Simulation summary

Ca2In2S5 [P-3m1, No. 164], atomically thin sheet, 1 layer by LDA (remark: doubtful: it includes the strain energy of another functional's geometry) → ΔH_f -1.4 eV/atom
LaAu2Zn2 [I4/mmm], neutral Au vacancy, 25-atom cell by PBEsol → average DOS within approximately ±0.4 eV of the Fermi level 0.561 states/eV per atom
Y5Ag (110) [P4/mmm, No. 123], 7.5 Å film by MS-PBEl → average DOS within approximately ±0.2 eV of the Fermi level 1.768 states/eV per atom
Hf4GaGeB2 [Amm2] by PET-OMat-S (machine-learned potential) → volume 17 Å3/atom
Nb3SBr7 [P3m1, No. 156], atomically thin sheet, 2 layers by HSE06+D3(BJ) → theoretical band gap 0.8 eV
SnGeO3 [R-3], sheet, 2 layers by r²SCAN+rVV10 → theoretical band gap 2.7 eV
Hf7TiC8 [P4/mmm, No. 123], V_C^{×} (site 2 of 4), 32-atom cell, from the pure elements by HSE06 (remark: doubtful: it includes the strain energy of another functional's geometry) → E_form 1.5 eV
ZrTiSe3Te [Pm] by HSE06+D3(BJ) → average DOS within approximately ±0.4 eV of the Fermi level 0.185 states/eV per atom
Y5AgSe3S [Cm, No. 8] by r2SCAN → average DOS within approximately ±0.4 eV of the Fermi level 0.467 states/eV per atom, energy relative to the composition-weighted average of Y5AgSe4 and Y5AgS4 in their C2/m forms 3.929 meV atom⁻¹
FeIr3Ag2Rh10 [Pmm2, No. 25], close pair by r2SCAN (remark: doubtful) → total magnetic moment per cell 4.434 μB
B2 ScAu, Y_Sc, 1 in 16 by r²SCAN-L (remark: doubtful: it includes the strain energy of another functional's geometry) → energy of substitution 0.0 eV
Hf2SnSe5Te [Cm, No. 8], atomically thin sheet, 1 layer by LDA → average DOS within approximately ±0.2 eV of the Fermi level 0.190 states/eV per atom
HfSb2 [P4/nmm], neutral Sb vacancy (5-fold site), 24-atom cell by HSE06 → average DOS within approximately ±0.4 eV of the Fermi level 0.315 states/eV per atom
SrPtIn4 [P21/m], neutral Pt vacancy, 24-atom cell by r2SCAN → average DOS within approximately ±0.4 eV of the Fermi level 0.379 states/eV per atom
Pt4NiAg (101) [P4/mmm, No. 123], 10.7 Å film by HISS (remark: doubtful: it includes the strain energy of another functional's geometry) → γ_surf 1.5 J/m2
W3TaMo2Al2 [Pmm2, No. 25] by r2SCAN → mass density 13.04 g/cc, mean distance to the closest neighbouring atom 2.565 Å, lattice constant a 4.954 Å, lattice constant b 5.017 Å, lattice parameter c 5.013 Å, avg. distance from Mo to its 14 NNs 2.905 Å
BaPbSn2O6 [Pmm2], Sr substituting for Ba, 1 in 4 by PET-OMat-S (machine-learned potential) → energy of substitution -0.1 eV
Sr2Pt4NiSi3 [P-4m2], neutral Pt-on-Si antisite (4-fold site), 30-atom cell by r2SCAN → average outward movement of the atoms coordinating the defect site 0.214 Å, largest displacement of a host atom 0.235 Å
Cs4MgP2 [R-3m] by PBEsol → electron effective mass 0.26 m_0
Y5BSe4 [I4/m, No. 87], Se_B^{×}, 40-atom cell, from the pure elements by PET-MAD-S 1.6 (machine-learned potential) → E_form -2.9 eV
CaLaCuGa (110) [F-43m, No. 216], 10.2 Å film by r2SCAN → average DOS within approximately ±0.2 eV of the Fermi level 0.518 states/eV per atom
Mg3Y3AuCu2 [P-62m, No. 189] by PBEsol (remark: without LO-TO splitting) → highest optical phonon frequency at Γ 281 1/cm
SnGe5Si2 [Pmm2], Sb substituting for Sn, 1 in 4 by r2SCAN → theoretical widest DOS gap near the Fermi level E_F 0.259 eV, theoretical energy of the lowest unoccupied state relative to the highest occupied state 0.000 eV
MgSc4PtCu2 [R-3m, No. 166] by PBEsol → softest optical mode frequency at q = 0 (negative if unstable) 50.32 1/cm